Relaxed structures from a DFT study of the gas-phase protolysis Sn(OH)Cl3 + H2O → Sn(OH)2Cl2 + HCl

They can include metastable forms and fragments. Learned potentials proposed many of the starting structures.

The reactants' complex (3 Cl, 3 H, 2 O and 1 Sn atoms, singlet), relaxed in ωB97X-D3(BJ):
9
pbc="F F F"
Sn 0.342 0.102 0.696
Cl 2.3 -1.064 0.551
Cl 0.793 1.635 2.378
Cl -1.393 -1.101 1.623
O -0.108 1.367 -0.721
H -0.009 2.279 -0.42
O -0.285 -1.14 -1.239
H -1.074 -1.67 -1.055
H -0.565 -0.409 -1.814
